DFT results

- Zr5FeSb3 in P63/mcm, Mn substituting for Fe, 1 in 4: PBEsol+DMFT largest lasting magnetic moment of any d shell in the paramagnetic regime 1.304 Bohr magnetons, largest unscreened (instantaneous) d-shell local moment 2.294 Bohr magnetons
- H4INaO2 in No. 2, tellurium atom occupying an iodine lattice site (Te(I)), on 1 of 6 sublattice sites: r²SCAN calculated width of the largest electronic gap close to E_F 2.518 eV, calculated energy of the lowest unoccupied state relative to the highest occupied state 0.800 eV